formula & symmetry & method & result \\
\hline
Al1 Ti3 Zn2 & P4/mmm & DFT-r2SCAN & electron occupation of the 3d subshell per titanium atom 3.1; occupied Ti 3d band center relative to the Fermi level -1.53 eV; electron occupation of the 3d subshell per zinc atom 9.9; occupied Zn 3d band center relative to the Fermi level -7.26 eV; electron occupation of the 3p subshell per aluminum atom 2.5; occupied Al 3p band center relative to the Fermi level -3.15 eV \\
Ag3 Ge4 Mg1 Sr2 & P$\bar{4}$m2 & DFT-r2SCAN & electron occupation of the 4d subshell per silver atom 9.8; occupied Ag 4d band center relative to the Fermi level -5.16 eV; electron occupation of the 4s subshell per germanium atom 1.7; occupied Ge 4s band center relative to the Fermi level -8.19 eV; electron occupation of the 4p subshell per germanium atom 3.5; occupied Ge 4p band center relative to the Fermi level -2.31 eV \\
Ag1 O1 Te1 Y1 & P4/nmm & DFT-r2SCAN & electron occupation of the 4d subshell per silver atom 9.9; band center ε_4d − E$_{VBM}$ of occupied Ag states -4.48 eV; electron occupation of the 4d subshell per yttrium atom 1.4; band center ε_4d − E$_{VBM}$ of occupied Y states -4.26 eV; electron occupation of the 2p subshell per oxygen atom 4.9; band center ε_2p − E$_{VBM}$ of occupied O states -4.20 eV \\
In3 Ir1 Mg3 Ni2 & P$\bar{6}$2m & DFT-r2SCAN & electron occupation of the 3d subshell per nickel atom 9.0; occupied Ni 3d band center relative to the Fermi level -1.46 eV; electron occupation of the 5d subshell per iridium atom 8.6; occupied Ir 5d band center relative to the Fermi level -2.33 eV; electron occupation of the 5s subshell per indium atom 1.3; occupied In 5s band center relative to the Fermi level -5.96 eV \\
Hf4 Ni1 Si1 & P4/mcc & DFT-r2SCAN & electron occupation of the 5d subshell per hafnium atom 3.1; occupied Hf 5d band center relative to the Fermi level -1.74 eV; electron occupation of the 3d subshell per nickel atom 8.8; occupied Ni 3d band center relative to the Fermi level -2.48 eV; electron occupation of the 3p subshell per silicon atom 3.0; occupied Si 3p band center relative to the Fermi level -3.29 eV \\
LaPd2Pt & P4/mmm & DFT-r2SCAN & electron occupation of the 5d subshell per lanthanum atom 2.2; occupied La 5d band center relative to the Fermi level -3.10 eV; electron occupation of the 4f subshell per lanthanum atom 0.3; occupied La 4f band center relative to the Fermi level -2.37 eV; electron occupation of the 4d subshell per palladium atom 9.3; occupied Pd 4d band center relative to the Fermi level -2.57 eV \\
Cu4 Ga1 La2 Si3 & P$\bar{4}$m2 & DFT-r2SCAN & electron occupation of the 4s subshell per gallium atom 1.2; occupied Ga 4s band center relative to the Fermi level -6.50 eV; electron occupation of the 4p subshell per gallium atom 2.4; occupied Ga 4p band center relative to the Fermi level -3.37 eV; electron occupation of the 3p subshell per silicon atom 3.2; occupied Si 3p band center relative to the Fermi level -2.97 eV \\
rosickyite (S) & - & r2SCAN+rVV10 & electron occupation of the 3p subshell per sulfur atom 4.1; band center ε_3p − E$_{VBM}$ of occupied S states -3.40 eV \\